Computed values

rock-salt NbC (space group Fm-3m), (100) surface; RPBE (remark: on (100), O next to Nb, H to C); dissociative chemisorption energy of H2O with fragments on neighbouring sites at the RPBE level 0.07 eV
Mg4Ti3N6 (space group R-3m), (0001) surface; RPBE (remark: on (0001), next to Mg); dissociative chemisorption energy of H2O with fragments on neighbouring sites at the RPBE level -2.60 eV
Pt4Cs2Ge3Si (space group Amm2), (001) slab; RPBE (remark: on the second side of (001), O next to Cs and Ge, H to Pt); dissociative chemisorption energy of H2O with fragments on neighbouring sites at the RPBE level 0.86 eV